Calculated properties

compound & case & method & remark & absolute height of the 1st of 3 peaks in the oxygen K-edge absorption spectrum [Mb] & maximum cross-section σ$_{max}$ of O K-edge absorption peak 2 of 3 [Mb] & O K-edge absorption cross section at the 3rd of 3 peaks [Mb] \\
\hline
amorphous InGaZnO4 & O atom (neighbours Zn at 1.85 Å (which has 3 O), Zn at 1.97 Å (5 O), In at 2.09 Å (5 O); 2.97 Å from the defect) at an O vacancy (charge +2; the missing O was bonded to 2 In, 1 Ga and 1 Zn; nearest metals Zn at 2.5 Å, In at 2.5 Å, Ga at 2.7 Å, In at 2.8 Å and Zn at 3.1 Å), 1 eV broadening, energy scale calibrated to ZnO's measured peak & r²SCAN with a full core hole & not checked against measurements; a learned potential made the glass & 1.05 & 0.59 & 0.58 \\